Formula, Symmetry, Functional, Remark, Result
PdNiGeSi, #25, PET-OMat-S (machine-learned potential), -, Voigt–Reuss–Hill shear modulus 50.06 GPa; VRH-averaged elastic modulus E 134.0 GPa; C11 157.0 GPa; C12 131.1 GPa; C13 104.2 GPa; C33 271.0 GPa
Hg4SeS3, Pmm2, PET-OMat-S (machine-learned potential), -, Voigt–Reuss–Hill shear modulus 16.61 GPa; VRH-averaged elastic modulus E 44.61 GPa; highest Γ-point phonon frequency of the simulation cell 250.1 cm⁻¹; Poisson's ratio from the Hill-averaged bulk and shear moduli 0.343; longitudinal sound velocity vl (polycrystalline) 3.091 km/s; polycrystalline shear wave velocity 1.511 km/s
ZnSnO3, #12, PBE, -, Voigt–Reuss–Hill shear modulus 45.73 GPa; VRH-averaged elastic modulus E 121.5 GPa
HgMgZn2S2Se2, Ima2, MACE-MPA-0 (machine-learned potential), -, "Voigt–Reuss–Hill shear modulus 19.57 GPa; VRH-averaged elastic modulus E 52.19 GPa; highest Γ-point phonon frequency of the simulation cell 302.7 cm⁻¹; energy of mixing ΔE_mix (reference states: HgZn3S2Se2 and HgMg3S2Se2, both in space group Amm2) 10.19 meV per atom"
LuBiV2O8, #82, MACE-MPA-0+D3(BJ) (machine-learned potential), -, "Voigt–Reuss–Hill shear modulus 53.69 GPa; VRH-averaged elastic modulus E 143.5 GPa; highest Γ-point phonon frequency of the simulation cell 808.2 cm⁻¹; energy of mixing ΔE_mix (reference states: BiVO4 and LuVO4, both in space group I41/a) 10.76 meV per atom; Poisson's ratio from the Hill-averaged bulk and shear moduli 0.336; longitudinal sound velocity vl (polycrystalline) 5.591 km/s"
Ba2TiMnO6, #123, MACE-MPA-0 (machine-learned potential), not the ground state, Voigt–Reuss–Hill shear modulus 93.74 GPa; VRH-averaged elastic modulus E 232.6 GPa; C11 283.0 GPa; C12 64.74 GPa; C13 100.7 GPa; C33 248.2 GPa
PdPt2Au2Ag, #38, EAM (force field), -, "Voigt–Reuss–Hill shear modulus 41.35 GPa; VRH-averaged elastic modulus E 115.3 GPa; highest Γ-point phonon frequency of the simulation cell 178.7 cm⁻¹; energy of mixing ΔE_mix (reference states: Pt3Au2Ag and Pd3Au2Ag, both in space group Amm2) -2.889 meV per atom"
FePtNi6, #123, MACE-MPA-0 (machine-learned potential), -, Voigt–Reuss–Hill shear modulus 93.75 GPa; VRH-averaged elastic modulus E 245.1 GPa; C11 290.4 GPa; C12 176.6 GPa; C13 171.2 GPa; C33 288.7 GPa
Sc4ZrTi2O12, #148, rigid-ion Morse (force field), -, Voigt–Reuss–Hill shear modulus 110.1 GPa; VRH-averaged elastic modulus E 282.8 GPa; C11 382.3 GPa; C12 160.4 GPa; C13 151.8 GPa; C33 293.0 GPa
Fe2Ni3, #12, PET-OMat-S (machine-learned potential), -, Voigt–Reuss–Hill shear modulus 74.00 GPa; VRH-averaged elastic modulus E 191.9 GPa; Poisson's ratio from the Hill-averaged bulk and shear moduli 0.297; longitudinal sound velocity vl (polycrystalline) 5.463 km/s; polycrystalline shear wave velocity 2.936 km/s; θD from the mean sound velocity 437.1 K
W2MoN3, #156, PET-OMat-S (machine-learned potential), -, Voigt–Reuss–Hill shear modulus 73.48 GPa; VRH-averaged elastic modulus E 203.0 GPa; C11 357.0 GPa; C12 225.4 GPa; C13 202.2 GPa; C33 660.1 GPa
In4Ga4As4Bi3Sb, #160, PBEsol, doubtful, Voigt–Reuss–Hill shear modulus 14.54 GPa; VRH-averaged elastic modulus E 39.69 GPa; C11 68.15 GPa; C12 51.45 GPa; C13 27.28 GPa; C33 92.43 GPa
Ag2CuSn, #11, PET-MAD-S 1.6 (machine-learned potential), -, Voigt–Reuss–Hill shear modulus 21.48 GPa; VRH-averaged elastic modulus E 59.55 GPa
In3Ga2P5, #119, PET-OMAD-S (machine-learned potential), -, Voigt–Reuss–Hill shear modulus 34.59 GPa; VRH-averaged elastic modulus E 89.07 GPa; C11 123.9 GPa; C12 30.43 GPa; C13 54.57 GPa; C33 102.1 GPa
Zn3STe2, Cm, Stillinger-Weber (force field), -, Voigt–Reuss–Hill shear modulus 32.09 GPa; VRH-averaged elastic modulus E 85.52 GPa; Poisson's ratio from the Hill-averaged bulk and shear moduli 0.333; longitudinal sound velocity vl (polycrystalline) 4.934 km/s; polycrystalline shear wave velocity 2.471 km/s; θD from the mean sound velocity 280.5 K
Zr3Ti4NbN8, Pm, MACE-MPA-0 (machine-learned potential), -, Voigt–Reuss–Hill shear modulus 120.2 GPa; VRH-averaged elastic modulus E 310.9 GPa; Poisson's ratio from the Hill-averaged bulk and shear moduli 0.293
MoSiO4, #65, PBEsol, -, Voigt–Reuss–Hill shear modulus 162.9 GPa; VRH-averaged elastic modulus E 412.7 GPa; Poisson's ratio from the Hill-averaged bulk and shear moduli 0.266
Hf2TiC3, #139, SevenNet-0 (machine-learned potential), -, Voigt–Reuss–Hill shear modulus 151.1 GPa; VRH-averaged elastic modulus E 380.1 GPa; C11 455.6 GPa; C12 213.4 GPa; C13 119.8 GPa; C33 541.4 GPa
RuCuAl4, I422, MACE-MPA-0 (machine-learned potential), -, Voigt–Reuss–Hill shear modulus 50.02 GPa; VRH-averaged elastic modulus E 129.8 GPa; C11 157.5 GPa; C12 125.7 GPa; C13 51.08 GPa; C33 191.9 GPa
MnNiAlSi, F-43m, MACE-MPA-0 (machine-learned potential), -, Voigt–Reuss–Hill shear modulus 62.16 GPa; VRH-averaged elastic modulus E 162.8 GPa; C11 191.7 GPa; C12 118.2 GPa; C44 88.38 GPa; Poisson's ratio from the Hill-averaged bulk and shear moduli 0.310
Ga2Al3As5, #160, PET-MAD-S 1.6+D3(BJ) (machine-learned potential), -, Voigt–Reuss–Hill shear modulus 40.56 GPa; VRH-averaged elastic modulus E 101.7 GPa; C11 131.6 GPa; C12 42.01 GPa; C13 33.46 GPa; C33 140.3 GPa
InAlCO, #156, MACE-MPA-0 (machine-learned potential), -, Voigt–Reuss–Hill shear modulus 46.68 GPa; VRH-averaged elastic modulus E 124.3 GPa; C11 195.2 GPa; C12 82.28 GPa; C13 87.55 GPa; C33 199.4 GPa
InAl3As2Sb2, Pmm2, PET-MAD-S 1.6 (machine-learned potential), -, Voigt–Reuss–Hill shear modulus 29.36 GPa; VRH-averaged elastic modulus E 74.94 GPa; Poisson's ratio from the Hill-averaged bulk and shear moduli 0.276; empirically estimated Vickers hardness 4.434 GPa; longitudinal sound velocity vl (polycrystalline) 4.609 km/s; polycrystalline shear wave velocity 2.564 km/s
Sn2GeSeTe2, #156, PET-OMat-S (machine-learned potential), -, Voigt–Reuss–Hill shear modulus 16.08 GPa; VRH-averaged elastic modulus E 40.67 GPa; C11 62.40 GPa; C12 18.68 GPa; C13 19.89 GPa; C33 31.37 GPa